Compound & Symmetry & Theory & Remark & Result \\
\hline
orthorhombic Y3AsS2 & No. 71 & DFT (r2SCAN) & - & wavelength (dip in reflectance) 550 nm; reflectance (dip in reflectance) 6 % \\
Ag2Au3In & Cmmm & DFT (r2SCAN) & - & shear modulus 17.2 GPa; Young's modulus 49.1 GPa; Poisson ratio 0.43; density 14.1 g/cm³; hydrostatic bulk modulus 115 GPa; universal anisotropy index 3.4 \\
monoclinic CoHfSc & No. 12 & DFT (r2SCAN) & - & elastic constant (C44) 49.4 GPa; elastic constant (C55) 56.0 GPa; elastic constant (C66) 46.3 GPa; elastic constant (C15) 5.2 GPa; elastic constant (C25) -4.6 GPa; elastic constant (C35) 10.5 GPa \\
monoclinic CeCaBr6 & No. 12 & hybrid DFT (HSE06) & - & theoretical band gap 2.34 eV \\
monoclinic MoMnSr2O6 & No. 14 & r2SCAN+U & - & electron density of states mass 4.9 m_e; effective density of conduction states at 300 K 2.7e+20 per cm³; distance to the next conduction band of its spin 0.00 eV; hole mass 3.7 m_e; hole density of states mass 4.8 m_e; effective density of valence states at 300 K 2.7e+20 per cm³ \\
orthorhombic GaSr2KO4 & No. 63 & DFT (r2SCAN) & - & hole mass (along a) 2.2 m_e; hole mass (along b) 14 m_e; hole mass (along c) 41 m_e \\
rhombohedral PuB2H8 & No. 166 & DFT (r2SCAN) & - & sunlight absorbed by an opaque piece 82 %; daylight through a 10 nm film 86 %; width of hyperbolic range 0.00 eV; mean interband ε2 from 800 to 2500 nm 5.9 \\
ZnCN2 & I-42d & r2SCAN + spin-orbit coupling & - & valence spin splitting 2 meV; conduction spin splitting 0.00 meV \\
orthorhombic HfZnCa2S5 & No. 36 & DFT (r2SCAN) & - & field gradient Vzz (Zn) 6.74 ×10²¹ V/m²; field gradient's asymmetry (Zn) 0.60; quadrupole coupling size (Zn) 19.9 MHz; highest NQR line (Zn) 5.62 MHz; field gradient Vzz (Hf) -9.15 ×10²¹ V/m²; field gradient's asymmetry (Hf) 0.57 \\
monoclinic HgCsF4 & No. 15 & hybrid DFT (HSE06) & - & theoretical band gap 2.14 eV \\
Ba3PaF10 & Cmcm & DFT (r2SCAN) & - & mean Bader charge (Ba) 1.74 e; mean Bader charge (Pa) 2.92 e; mean Bader charge (F) -0.82 e \\
orthorhombic MgLa2BaO5 & No. 71 & DFT (r2SCAN) & - & volume 15.6 Å³/atom \\
triclinic CuCd2P2O8 & No. 2 & r2SCAN+U & - & electrons per atom (filled shells, Cu 3d) 9.2; band centre from the valence band top (filled shells, Cu 3d) -3.40 eV; electrons per atom (filled shells, Cd 4d) 9.9; band centre from the valence band top (filled shells, Cd 4d) -6.34 eV; electrons per atom (filled shells, P 3p) 1.0; band centre from the valence band top (filled shells, P 3p) -5.25 eV \\
triclinic Cr8FeMg3O16 & No. 1 & r2SCAN+U & - & net magnetic moment 0.00 μB/atom \\
anti-Th3P4-type Y4Sb3 & - & r2SCAN+rVV10 & - & states at the Fermi level 0.62 per eV per atom \\
Ca5VN5 & Pbcm & DFT (r2SCAN) & - & nearest neighbours (V–N) 1.80 Å; nearest neighbours (Ca–N) 2.35 Å \\
cubic Ga4Fe4Ca3 & No. 217 & DFT (r2SCAN) & - & nearest neighbours (Fe–Fe) 2.41 Å; nearest neighbours (Fe–Ga) 2.42 Å; nearest neighbours (Ca–Ga) 3.12 Å \\
rhombohedral ZnCePN & No. 166 & DFT (r2SCAN) & - & field gradient Vzz (Zn) 3.19 ×10²¹ V/m²; field gradient's asymmetry (Zn) 0.00; quadrupole coupling size (Zn) 9.41 MHz; highest NQR line (Zn) 2.82 MHz; field gradient Vzz (P) 0.32 ×10²¹ V/m²; field gradient's asymmetry (P) 0.00 \\
orthorhombic Ag3Y3La2 & No. 71 & DFT (r2SCAN) & - & absorption of a small sphere in water (400 to 700 nm) 26 μm²/μm³; absorption of a small sphere in water (700 to 1350 nm) 5.3 μm²/μm³ \\
hexagonal Ni2ZrCaAs2 & No. 194 & DFT (r2SCAN) & - & mean interband ε2 from 800 to 2500 nm 18 \\
SrPt3Ag2 & P6/mmm & DFT (r2SCAN) & - & absorption of a small sphere in water (400 to 700 nm) 18 μm²/μm³; absorption of a small sphere in water (700 to 1350 nm) 3.8 μm²/μm³ \\
rhombohedral Gd6SeO12 & No. 148 & DFT (r2SCAN) & - & volume 13.8 Å³/atom \\
monoclinic SnIn2Te2 & No. 12 & r2SCAN+rVV10 & elastically unstable & density 6.09 g/cm³ \\
rhombohedral SnGa2Au4Sr & No. 166 & DFT (r2SCAN) & - & interband ε2 (3 eV) 8.3; interband ε2 (5 eV) 3.9 \\
rhombohedral FeAgO3 & No. 148 & r2SCAN+U & - & magnetisation 0.62 T; spin polarisation at Fermi level 100 % \\
orthorhombic Rh4CoCa2B4 & No. 69 & DFT (r2SCAN) & - & field gradient Vzz (Ca) -3.52 ×10²¹ V/m²; field gradient's asymmetry (Ca) 0.90; quadrupole coupling size (Ca) 3.47 MHz; highest NQR line (Ca) 0.679 MHz; field gradient Vzz (Co) -2.93 ×10²¹ V/m²; field gradient's asymmetry (Co) 0.07 \\
Mn2FeV3(PO4)6 & P1 & r2SCAN+U & - & energy above hull 0.0 meV/atom; density 3.37 g/cm³ \\
monoclinic SrCu(OH)4·H2O & No. 13 & r2SCAN+U & - & net magnetic moment 0.08 μB/atom \\
orthorhombic AlCu2F6 & No. 58 & DFT (r2SCAN) & - & elastic constant (C11) 52.9 GPa; elastic constant (C12) 24.8 GPa; elastic constant (C13) 58.1 GPa; elastic constant (C22) 88.0 GPa; elastic constant (C23) 46.8 GPa; elastic constant (C33) 140 GPa \\
cubic GdKCs2I6 & No. 225 & r2SCAN+rVV10 & - & effective density of valence states at 300 K 3.4e+20 per cm³; distance to the next valence band of its spin 0.00 eV; distance to the valence top of the other spin 0.01 eV \\
LiAgNiF4 & Imma & r2SCAN+U & - & electron mass (along c) 0.60 m_e; electron mass (along b) 0.60 m_e; electron mass (along a) 0.68 m_e \\
K3Ce2TmS6 & C2/m & r2SCAN+rVV10 shifted to the HSE06 gap & - & refractive index at 589 nm (perpendicular to the ab plane) 1.99; refractive index at 589 nm (at 30° from a) 2.10; refractive index at 589 nm (at 30° from b) 2.10 \\